{"formula": "single Ti adatom on Ti(0001) at −3% biaxial strain", "xc": "PBEsol", "remark": "the clean slab's structure differs between functionals", "distance to the nearest Ti atom (at the easiest hop's saddle) [Å]": 2.23, "height above the clean surface's outermost atom (at the easiest hop's saddle) [Å]": 1.49, "magnitude of its Hirshfeld spin moment (at the easiest hop's saddle) [μB]": 1.06}
{"formula": "AlN", "sg": "P6_3mc", "case": "selenium on the nitrogen sublattice at a threading mixed dislocation with b = 1/3⟨11-23⟩, b = 1/3⟨11-23⟩, line direction [0001], slip plane (1-100), lowest-energy core found, one defect every 10.0 Å along the line", "xc": "r2SCAN", "remark": "this method missed its lab check in Si; the core shifts or is rebuilt, so it depends on the defects' spacing; may not be converged with the cell's size", "binding energy to the dislocation (positive if they attract, Fermi level at mid-gap, charge 0 at the core and +1 in the bulk) [eV]": 3.58, "binding energy to the dislocation (positive if they attract, charge +1) [eV]": 3.14, "binding energy to the dislocation (positive if they attract, charge 0) [eV]": 5.72}
{"formula": "bare CoSi2(111), ending in a Si-Co-Si trilayer", "case": "ordered monolayer of the carboxylic acid C9H18O2 (R-COOH → RCOO* + ½ H2, R = octyl), 3.28 molecules per nm², 2 per cell", "xc": "r2SCAN+rVV10 on rev-vdW-DF2 geometries", "remark": "this kind of calculation missed its lab check; such changes were mostly too negative", "change in work function on coating [eV]": -2.40}
{"formula": "h-BN", "case": "Si dopant on a B site complexed with a vacancy on the N sublattice (Si_B–V_N), at the measured lattice, charge +1, spin 1/2, about C2 symmetry, nucleus: B with 2 N at 1.41 to 1.42 Å, with the most spin, mean of 2 alike", "xc": "HSE06", "net spin on the atom (in its Voronoi cell) [electrons]": 0.302, "net s spin on the atom (in its PAW sphere) [electrons]": 0.041, "net p spin on the atom (in its PAW sphere) [electrons]": 0.141}
{"formula": "hydroxylated monoclinic HfO2(-111), with 2.3 terminal OH and 2.3 bridging OH per nm²", "case": "band of the C-H stretch of CH bonded to two C and Ru (5 modes per cell) at the reacting site after the step O-H* + RuCp2 → O-Ru(C5H5)* + CpH, 1.3 nm² cell", "xc": "PBEsol", "remark": "not checked against measurements; the product may have lower forms; rough, from few k-points", "infrared intensity (per cell, summed over both in-plane directions) [km/mol]": 85}
{"formula": "oxygen vacancy in 1:2:4 amorphous Ga-Sn-Zn oxide (Ga:Sn:Zn cation ratio)", "case": "Fermi energy at E_C, chemical potential set by ½O2", "xc": "r2SCAN", "remark": "a learned potential made the glass; not checked against measurements", "standard deviation over sites of the formation energy (charge +2) [eV]": 0.84}
{"formula": "HfZrO4", "sg": "Pc", "case": "C dopant on an O site complexed with a La dopant on a Hf site (C_O–La_Hf), atomically ordered alloy, global-minimum geometry for each charge state q", "xc": "DD-r2SCAN", "remark": "not checked against measurements", "relaxation volume (charge -1, Fermi level at the valence band top) [Å³]": 17.1, "relaxation volume (charge -1, Fermi level at the conduction band bottom) [Å³]": 15.0, "slope of the formation energy with tensile biaxial strain in the (001) plane (charge -1, Fermi level at the valence band top) [meV/%]": -218, "slope of the formation energy with tensile strain under uniaxial stress along [100] (charge -1, Fermi level at the valence band top) [meV/%]": -91}
{"formula": "C", "sg": "Fd-3m", "case": "Ag substitutional (Ag_C), total magnetization (μB): 3 for q = 0, 2 for q = -1", "xc": "HSE06", "remark": "the spin is unsure", "mass-weighted displacement ΔQ between the charge states (0/-1) [amu^½ Å]": 0.94, "largest displacement of an atom between the charge states (0/-1) [Å]": 0.08}